Simulation summary

At the r²SCAN level, orthorhombic antipolar ZrO2 (space group No. 61, Pbca) containing manganese on 6.25% of its cation sites and charge-balancing oxygen vacancies on 3.12% of its O sites (no applied stress, one SQS realization with cell contents Zr30Mn2O62) (remark: not checked against measurements) shows a relative energy (polar Pca2_1 phase = 0) of -7.8 meV per formula unit. According to PBE0-D3(BJ), the gas-phase reaction Sn(NEtMe)4 + NH3 → Sn(NH2)(NEtMe)3 + HNEtMe has an absolute value of the TS imaginary frequency of 1223 cm⁻¹, a TS N-H bond distance (cleaving bond) of 1.301 angstrom, a TS Sn-N bond distance (cleaving bond) of 2.227 angstrom, a N···H separation in the TS structure for the nascent bond of 1.279 angstrom and a Sn···N separation in the TS structure for the nascent bond of 2.265 angstrom. At the r2SCAN+rVV10 level, an Al atom (bonded to C and 2 Cl, and to Ni of the surface) of intact adsorbed AlMeCl2 on bare NiAl(110) surface (adsorbate coverage of 1.08 per nm²) shows a d(Al–C) of 1.94 angstrom, a d(Al–Cl) of 2.29 angstrom, an Al–Ni(surf) bond length of 2.36 angstrom and a height relative to the topmost heavy atom of the surface before adsorption of 2.2 angstrom. According to r2SCAN on HSE06 geometries, a Fe-on-Ga substitution (Fe_Ga) in alpha-GaN (charge 0, spin 5/2, about C3v symmetry, nucleus: Ga with 4 N at 1.95 to 1.96 Å, 5.18 Å from the atom with the most spin) (remark: the isotropic part lacks core polarization; in a test radical the isotropic part was over 25% off the all-electron value) has an isotropic hyperfine parameter a(⁶⁹Ga) of -0.65 MHz and a ⁶⁹Ga anisotropic hyperfine parameter b (A∥ = a + 2b) of 0.10 MHz. At the rev-vdW-DF2 level, I2 on Si-terminated MnP-type RhSi(011), axes b < a < c (remark: some starts fell apart, so it may be short-lived) shows a ZPE change on adsorption of 0.01 eV, a q_Bader(ads) of -0.40 e, a work function shift on adsorption at 1 adsorbate per 1.58 nm² of 0.68 eV and a highest harmonic vibrational frequency of the adsorbate of 123 cm⁻¹. At the DD-PBE0 level, interstitial F in amorphous InGaZnO4 (at a site where it rests at charge -1 as a fluoride ion, with F bonded to Zn at 2.16 Å, In at 2.24 Å, Fermi level at the conduction band minimum, against ½F2) (remark: a learned potential made the glass; not checked against measurements; one site in one model) shows an energy of formation for charge state -1 of -3.54 eV. At the rev-vdW-DF2 level, solid Zn(C4H11NO)(acac)2 (C4H11NO has SMILES CN(C)CCO) (molecular crystal, space group P-1, 2 formula units per primitive cell) shows a dens. of 1.393 g/cc. According to optB88-vdW//rev-vdW-DF2, Ir(cyclo-CCHCHCHCH)(C2H4)2(ads) on Ir(111) (remark: the same calculation in rev-vdW-DF2 missed its lab check) has a formation energy E_f with respect to solid iridium and gaseous CH4 and H2 of 7.58 eV. At the r²SCAN level, an Y-on-Al substitution (Y_Al) in B2 AlRu (remark: not checked against measurements) shows a relaxation volume ΔV_rel of 12.3 Å³, a dE_f/dε for biaxial strain in the (001) plane, tension positive of -182 meV/% and a strain coefficient of the formation energy for uniaxial stress along [100], tension positive of -62 meV/%. According to PBE0-D3(BJ)//ωB97X-D3(BJ), the dissociative (e,2e) reaction of gas-phase InH3(C2H4) leading to neutral InH2(C2H4) and the H⁺ ion (remark: not checked against measurements) has a reaction threshold energy from thermochemistry at 0 K of 16.41 eV. According to optB88-vdW//r2SCAN+rVV10, the reaction HfCp2Cl2 → Hf(C5H5)2Cl* + Cl* (HfCp2Cl2 = dichlorobis(cyclopentadienyl)hafnium) at a full inhibitor layer of (dimethylamino)trimethylsilane (bound by SiMe3(NMe2) → SiC5H14N* + ½ H2; 1.9 per nm²), less one molecule per cell, on clean (0001) surface of ruthenium (1.57 nm² supercell) (remark: not checked against measurements; from a constrained structure, not a true saddle) has a transition-state level, with the zero of energy at the separated reactants of -1.23 eV, an ETS − EIS, with the adsorbed state as initial state (IS) of 0.28 eV and a TS energy on the inhibited surface relative to that on the uninhibited surface, each at its best site of 0.30 eV. According to GGA-PBEsol, a single W atom adsorbed on Rh(100) (remark: the same calculation in r2SCAN+rVV10 missed its lab check on metal adatoms; the adatom is metastable, as it's lower once it enters or rearranges the surface) has an adatom adsorption energy, E_ads = E(slab+atom) − E(slab) − E(atom) of -8.163 eV. According to r2SCAN + T-matrix and Boltzmann transport, a Fe-on-Hf substitution (Fe_Hf) in monoclinic HfO2 (q = -1, 5 unpaired e⁻, directional avg., excl. free-carrier scattering) (remark: this method missed its lab check on dopants that give free carriers; the defect's scattering is probably a little low; leaves out scattering by the defect's spin or reorientation; the host's anharmonic force constants fit less well than usual) has a lattice thermal conductivity at 300 K for a defect concentration of 1 × 10¹⁷ cm⁻³ of 13.0 W/m-K, a lattice thermal conductivity at 300 K for a defect concentration of 1 × 10¹⁸ cm⁻³ of 13.0 W/m-K, a phonon contribution to the thermal conductivity at 300 K with 1 × 10¹⁹ defects per cm³ of 12.9 W/m-K, a lattice heat conductivity for 1 × 10²⁰ defects per cubic centimetre at 300 K of 11.6 W/m-K and a lattice thermal conductivity at 300 K for a defect concentration of 1 × 10²¹ cm⁻³ of 7.05 W/m-K. According to r²SCAN, an O atom (bonded to 1 In, 1 Ga and 1 Zn; 2.83 Å from the defect) at an O vacancy holding two H (charge 0; as two H on metals; the missing O was bonded to 1 In, 2 Ga and 1 Zn; nearest metals Ga at 1.8 Å, Ga at 2.1 Å, In at 2.1 Å, Zn at 2.6 Å and Zn at 3.6 Å) in a-InGaZnO (In:Ga:Zn = 1:2:1) (remark: such values missed their lab check; a learned potential made the glass) has a ¹⁷O quadrupole coupling constant (C_Q) of 4.79 MHz and a ηQ of 0.48. At the GGA-PBEsol level, monoclinic (P21/c) ZrO2 with Si on 6.25% of the cation sites and uncompensated vacancies on 3.12% of the O sites (stress-free, one quasi-random Zr30Si2O62 cell) (remark: not checked against measurements) shows a shortest lattice parameter of the pseudocubic cell of 5.146 angstrom, a bpc (apc ≤ bpc ≤ cpc) of 5.156 angstrom and a max(apc, bpc, cpc) of 5.335 angstrom. According to rev-vdW-DF2, gaseous Cu2(C7H12N3)2 (C7H12N3 has SMILES C1CN=C2[N-]CCCN2C1) (from the crystal with space group P21/c, 2 formula units per primitive cell) has a magnitude of the molecular dipole of 0.00 D, a lowest harmonic frequency of 11 cm⁻¹, a mean r(Cu–N) of 1.861 angstrom and a mean bridged Cu-Cu distance of 2.425 Å.